Calculations on ErGeNaO$_4$ (Pnma) (evaluated at temperature T = 600 K) with r²SCAN yield a phonon thermal conductivity along the a axis of 2.1 W m⁻¹ K⁻¹, a κ$_{ph}$ ∥ b of 3.1 W m⁻¹ K⁻¹ and a phonon thermal conductivity parallel to c of 2.3 W m⁻¹ K⁻¹.

With r2SCAN+U, we obtain for CoF$_6$Rb$_2$ (Fm$\bar{3}$m) (evaluated at temperature T = 300 K) an upper cut-off frequency enclosing 50% of the integrated spectral thermal conductivity κ(ω) for 100 nm grains of 48 1/cm and an upper cut-off frequency enclosing 90% of the integrated spectral thermal conductivity κ(ω) for 100 nm grains of 88 1/cm.

Calculations on CaAsP2 (P-1) (at 600 K) with r²SCAN yield a cubic anharmonic force as a percentage of the harmonic force at classical thermal displacements of 25, a four-phonon share of heat-carrying phonon scattering in per cent of 12 and a coherences' conductivity κ$_C$ as a percentage of total lattice thermal conductivity of 8.

Calculations on agmantinite (Ag$_2$MnS$_4$Sn) with r2SCAN and PBEsol+U yield a C44 of 12.0 GPa, a C55 of 11.7 GPa and a C66 of 11.2 GPa.

Calculations on C$_2$LuO$_6$Tl (C2/c) with r²SCAN yield a vibrational free energy at 50 K of 95 meV/atom, a vibrational free energy at 100 K of 91 meV/atom, a vibrational free energy at 200 K of 77 meV/atom, a vibrational free energy at 298 K of 56 meV/atom, a vibrational free energy at 600 K of -41 meV/atom and a vibrational free energy at 1000 K of -218 meV/atom.

With r²SCAN, we obtain for CuPS$_3$ (C2/m) a low-frequency dielectric constant of 8.

Calculations on FeAlO3 (Pna21) with r2SCAN+U and HSE06 (remark: signs depend on the cell's orientation) yield a piezoelectric matrix element e$_{15}$ (stress-charge form) of -0.30 C m⁻², a piezoelectric matrix element e$_{24}$ (stress-charge form) of -0.17 C m⁻², a piezoelectric matrix element e$_{31}$ (stress-charge form) of 0.00 C m⁻², a piezoelectric matrix element e$_{32}$ (stress-charge form) of 0.22 C m⁻² and a piezoelectric matrix element e$_{33}$ (stress-charge form) of -0.46 C m⁻².

Calculations on Ca$_6$CoN$_5$ (P6$_3$/mcm) with r²SCAN yield an average on-site harmonic force constant for calcium of 121 N/m, an average on-site harmonic force constant for cobalt of 321 N/m and an average on-site harmonic force constant for nitrogen of 147 N/m.

With r²SCAN, we obtain for bismuth orthosilicate (I$\bar{4}$3d) an upper limit of the phonon spectrum of 994 1/cm, a highest zone-centre LO frequency of 994 1/cm, a mean phonon frequency of 398 1/cm, a T$_D$ derived from the average phonon frequency of 764 K, a width of the widest forbidden frequency range between phonon bands of 311 1/cm and a zero-point energy of 74.0 meV/atom.

With r2SCAN+rVV10, we obtain for FeNbS$_5$ (P2$_1$/m) a vibrational free energy at 50 K of 44 meV/atom, a vibrational free energy at 100 K of 42 meV/atom, a vibrational free energy at 200 K of 29 meV/atom, a vibrational free energy at 298 K of 6 meV/atom, a vibrational free energy at 600 K of -103 meV/atom and a vibrational free energy at 1000 K of -307 meV/atom.

Calculations on Ca$_2$MgP$_2$ (Cmc2$_1$) with r²SCAN (remark: signs depend on the cell's orientation) yield a piezoelectric constant d15 of 1.0 pC/N, a piezoelectric constant d24 of -6.3 pC/N, a piezoelectric constant d31 of 1.1 pC/N, a piezoelectric constant d32 of -6.9 pC/N and a piezoelectric constant d33 of 8.5 pC/N.

Calculations on Sr10MgRu4O20 (I4/m) with r²SCAN yield an rms atomic displacement of strontium per Cartesian direction at 298 K of 0.080 angstrom, an rms atomic displacement of magnesium per Cartesian direction at 298 K of 0.068 angstrom, an rms atomic displacement of ruthenium per Cartesian direction at 298 K of 0.054 angstrom and an rms atomic displacement of oxygen per Cartesian direction at 298 K of 0.091 angstrom.

Calculations on CaTaWO6 (P42nm) with r2SCAN+U yield a vibrational free energy at 50 K of 68 meV/atom, a vibrational free energy at 100 K of 66 meV/atom, a vibrational free energy at 200 K of 57 meV/atom, a vibrational free energy at 298 K of 41 meV/atom, a vibrational free energy at 600 K of -45 meV/atom and a vibrational free energy at 1000 K of -214 meV/atom.

With r²SCAN, we obtain for ordered CuGaTe$_{0.5}$S$_{1.5}$ (C2) a highest longitudinal-optic (LO) polar mode frequency of 363 1/cm.

With r²SCAN, we obtain for BaO$_5$Sm$_2$Zn (Pnma) an average on-site harmonic force constant for barium of 82 N/m, an average on-site harmonic force constant for samarium of 246 N/m, an average on-site harmonic force constant for zinc of 166 N/m and an average on-site harmonic force constant for oxygen of 138 N/m.

With r²SCAN, we obtain for LaAlIrO6 (P-31c) (at 600 K) a cubic anharmonic force as a percentage of the harmonic force at classical thermal displacements of 20, a four-phonon share of heat-carrying phonon scattering in per cent of 9 and a coherences' conductivity κ$_C$ as a percentage of total lattice thermal conductivity of 17.